Task: estimate the PBEsol result for In2Se (R-3m).
Answer: average DOS within approximately ±0.2 eV of the Fermi level 0.347 states/eV per atom

Q: What does GFN1-xTB (tight binding) give for GaAl3As3Bi (R3m)?
A: The Hill-averaged shear modulus GH is 12.53 GPa, the modulus of elasticity (Hill average) is 34.59 GPa, the elastic constant C11 is 70.35 GPa, the elastic constant C12 is 44.39 GPa, the elastic constant C13 is 39.91 GPa and the elastic constant C33 is 53.14 GPa.

Task: estimate the r²SCAN result for ZrO2 (P42/nmc) (+3% shear strain between [100] and [001]).
Answer: lowest q = 0 optical phonon frequency ν_opt (minus sign if imaginary) 106.2 1/cm, lattice thermal conductivity at 300 K, averaged over x, y and z 5.455 W/mK, lattice thermal conductivity perpendicular to the c axis at 300 K 6.085 W/mK, lattice thermal conductivity κL along c at 300 K 4.196 W/mK and isotopically pure lattice thermal conductivity κ_pure at 300 K, averaged over x, y and z 5.474 W/mK
As measured, unstrained ZrO2 (tetragonal, P42/nmc) has a thermal conductivity of 2.5 W/(m K) (ceramic, 293 K, Y2O3-stabilised (Y-TZP)) and a thermal conductivity of 3 W/(m K) (ceramic, yttria-stabilised (Y-TZP)).

Q: What does HSE06 give for MgMoN2 (P63/mmc) (+6.75% shear strain between [0001] and [11-20])?
A: The computed bandgap is 1.2 eV.

Q: What does PBEsol give for CdKPO4 (I-4)?
A: The Hill-averaged shear modulus GH is 10.05 GPa, the modulus of elasticity (Hill average) is 28.17 GPa, the elastic constant C11 is 75.48 GPa, the elastic constant C12 is 36.71 GPa and the elastic constant C13 is 39.43 GPa.

Q: What does WC give for BiAuS2 (R-3m) (-1.5% biaxial strain in the (0001) plane) (remark: without LO-TO splitting)?
A: The highest Γ-point phonon frequency is 392 1/cm.

Task: estimate the LAK result for MnCuCaGe2 (I-4m2) (remark: doubtful: it includes the strain energy of another functional's geometry).
Answer: formation enthalpy -0.3 eV atom⁻¹

Q: What does r²SCAN give for Fe3V (Pm-3m) (remark: doubtful)?
A: The lowest q = 0 optical phonon frequency ν_opt (minus sign if imaginary) is 185.8 1/cm.

Task: estimate the PBEsol result for Ti2Ge (I4/mcm).
Answer: intrinsic resistivity at 300 K 27 micro-ohm cm

Task: estimate the optB88-vdW result for Zr2W3N5 (P-6m2) (remark: doubtful: it includes the strain energy of another functional's geometry).
Answer: formation enthalpy -0.9 eV atom⁻¹

Q: What does HSE06 give for Al3B2As5 (Imm2) (+1.5% biaxial strain in the (100) plane)?
A: The V/N is 19 Å^3/atom.

Task: estimate the PBEsol result for AgPN2 (I-42d) (at 16 GPa).
Answer: lowest q = 0 optical phonon frequency ν_opt (minus sign if imaginary) 101.0 1/cm, direction-averaged optical dielectric constant 6.171, n_avg (long-wavelength limit, mean over directions) 2.484 and double refraction (ne − no) -0.081

Task: estimate the MACE-MPA-0 (machine-learned potential) result for SnAlCuSe4 (I-4) (remark: without LO-TO splitting).
Answer: highest Γ-point phonon frequency 313 1/cm

Task: estimate the OFR2 result for TiBaP2 (R-3m).
Answer: V/N 22 Å^3/atom

Q: What does HSE03 give for CsCl-type InRh (-2% biaxial strain in the (001) plane)?
A: The computed bandgap is 0.0 eV.

Task: estimate the SevenNet-0 (machine-learned potential) result for Hg2Cd3SeTe4 (R3m).
Answer: V/N 35 Å^3/atom

Q: What does PBEsol give for SnIn (P4/mmm) (-2% uniaxial strain along [100]) (remark: doubtful: the k-mesh, or the interpolation on it, may be too coarse; without LO-TO splitting)?
A: The highest Γ-point phonon frequency is 97 1/cm.

Q: What does LDA give for Pt2HfS2Se4 (C2/m) (remark: doubtful: the gap is so narrow that the bands may be inverted)?
A: The electron effective mass m* is 0.58 m₀.

Task: estimate the HSE06 result for Li2MgSiSe4 (I-42m).
Answer: density 3.387 g/cm3, average distance from each atom to its closest neighbor 2.383 Å, unit-cell edge length a 5.683 Å and average of the 4 shortest interatomic distances from the Li site 2.522 Å

Q: What does HSE06 give for GdIr2Ga2 (I4/mmm) (+2% uniaxial strain along [001], other dimensions held)?
A: The magnetization M is 1.4 Bohr magnetons per atom.

Task: estimate the HSE06 result for MgCN2 (P63/mmc) (+2.25% shear strain between [1-100] and [11-20]).
Answer: computed bandgap 4.9 eV

Q: What does OFR2 give for TiHf2N (P63/mmc)?
A: The V/N is 16 Å^3/atom.

Task: estimate the LDA result for In2LaRbI6 (R3) (remark: doubtful: it includes the strain energy of another functional's geometry).
Answer: formation enthalpy -1.3 eV atom⁻¹

Task: estimate the r²SCAN result for Cu6Sc3InMg2 (Immm).
Answer: average DOS within approximately ±0.4 eV of the Fermi level 0.525 states/eV per atom, highest Γ-point phonon frequency of the simulation cell 285.7 1/cm and alloy formation enthalpy from the Fm-3m parent compounds MgScCu2 and InScCu2 1.884 meV atom⁻¹